According to vdW-DF, the Cd1 Mg2 O4 Zn1(11-20) surface in #160 (4.7 Å film) has an E_vac − E_VBM of 5.0 eV.
At the PBEsol level, As1 P1 Sn2 in #123 shows an enthalpy of mixing ΔH_mix from the Fm-3m end members SnP and SnAs of 14.56 meV/atom.
At the PBEsol level, Pb3 Si3 Sn2 in #156 (remark: doubtful) shows an electronic DOS in a window of about ±0.2 eV centered on the Fermi energy of 0.328 states/eV per atom.
According to PBEsol, a V_O^0 center (4-fold site) in Li1 Na1 Nb2 O6 in #146 (40-atom cell, from the pure elements) has an E_form of 5.9 eV.
According to SevenNet-0 (machine-learned potential), Co8 Nb3 Ta1 in #160 has an elastic stiffness coefficient c44 of 48.66 GPa.
According to PBEsol, the Ge1 Ni2 Si1(100) surface in #4 (9.2 Å film) has an average distance from each atom to its closest neighbor of 2.329 Å, a film thickness (nucleus to nucleus) of 8.060 Å and a minimum atomic pair distance r_min of 2.243 Å.
At the PBEsol level, a (100) film of Al2O3 (about 12 Å thick, with Ga for the outermost Al) shows an average distance from each atom to its closest neighbor of 1.799 Å, a vertical distance between the top and bottom atoms of 9.748 Å and a separation between a replacement atom and the closest atom in the rest of the thin film of 1.915 Å.
At the r2SCAN level, As1 Li6 O8 P1 in #6 shows a CBM effective mass of 0.71 m_e.
According to WC, the MnP-type PdSi(100) surface in #62 (13.9 Å film) (remark: doubtful: it includes the strain energy of another functional's geometry) has a surface formation energy of 1.9 J/m^2.
At the PBEsol level, MoP in P-6m2 shows a lattice parameter along the a axis of 3.208 Å, a unit cell dimension c of 3.171 Å, a theoretical density of 7.458 g/cc, an average distance from each atom to its closest neighbor of 2.438 Å and a minimum atomic pair distance r_min of 2.438 Å. When it is measured, a = 3.222, c = 3.191 Å (hexagonal) and the density is 7.2 g/cm³ (X-ray).
At the r²SCAN+D3(BJ) level, the Al2 As1 Ga1 Sb2(100) surface in #44 (6.4 Å film) shows an E_vac − E_VBM of 5.2 eV.
At the HSE06@PBE level, the chalcopyrite AgGaSe2(110) surface (8.4 Å film) shows an electron affinity χ of 4.0 eV.
At the PBEsol level, AlP in Imm2 (under -1% of biaxial strain in the (110) plane) shows a calculated largest gap near E_F of 1.318 eV and a calculated electronic gap between occupied and empty levels of 1.318 eV. In experiments on unstrained AlP (cubic, F-43m), the band gap is 2.4 eV (298 K).
At the HSE06@PBE level, the O2 Te1(010) surface in #19 (7.4 Å film) shows an E_vac − E_VBM of 6.6 eV.
According to r2SCAN, a neutral Si vacancy (site 1 of 5) in Si5C in P-6m2 (36-atom cell, Si-rich) has an E_form of 1.7 eV.
According to PBE, the Ni3 Pd1 Si4(010) surface in #11 (6.8 Å film) has a surface formation energy of 1.6 J/m^2.